Computed values

Mo2SeTe3 (#156), Se_Mo⁰ center (next to 3 Se and 3 Te), 24-atom cell; PBE+D2; theoretical energy of the lowest unoccupied state relative to the highest occupied state: 0.000 eV
CuAu-ordered Ga2SbAs; SevenNet-0 (machine-learned potential); largest normal-mode wavenumber at the simulation cell's Brillouin-zone center: 197.5 cm^-1; alloy formation enthalpy from the F-43m parent compounds GaSb and GaAs: 17.62 meV atom⁻¹
pyrite-type ZnSe2 (Pa-3), (110) surface, 8.8 Å film; PBE0@PBE; conduction band minimum below the vacuum level: 3.60 eV
TaTiN2 (#164), V_N⁰ center, 36-atom cell, from the pure elements; MACE-MPA-0 (machine-learned potential); E_f: 2.97 eV
Sn3CGe2 (#156), (11-20) slab, 6.1 Å film; PET-MAD-S 1.6 (machine-learned potential); surface energy: 0.53 J m-2
TiHfO4 (#113), F_i⁰ center, 24-atom cell; r²SCANh; theoretical largest energy gap near the Fermi level: 2.158 eV; theoretical energy of the lowest unoccupied state relative to the highest occupied state: 0.000 eV [experimental value: TiHfO4 (orthorhombic, Pbcn): optical gap 3.42 eV (film, annealed, indirect allowed transition, XPS Hf:Ti 0.38:0.62, optical absorption)]
PtFeSi2 (#4), (001) slab, 14.0 Å film; revPBE (remark: doubtful: it includes the strain energy of another functional's geometry); surface energy: 1.35 J m-2
Ga2CS (#160), V_Ga⁰ center (3-fold site), 28-atom cell, from the pure elements; PBE+D3(BJ) (remark: doubtful: it includes the strain energy of another functional's geometry); E_f: 4.74 eV
Al2GaScN4 (#8), (010) slab, 8.1 Å film; PBE; average nearest-neighbour interatomic distance: 1.891 Å; vertical distance between the film's topmost and bottommost nuclei: 6.864 Å; shortest interatomic contact: 1.800 Å
ZnHgTe2 (#160), (11-20) slab, 4.4 Å film; RPBE; conduction band minimum below the vacuum level: 3.20 eV
ZnSe (#129), freestanding sheet, 1 layer; PBE+D3(BJ); cleaving energy: 0.38 J m-2
EuTe (#225); revPBE (remark: doubtful); density of states within about 0.2 eV of the Fermi energy: 0.035 states/eV per atom; spin polarisation in the vicinity of the Fermi level: 98.50 %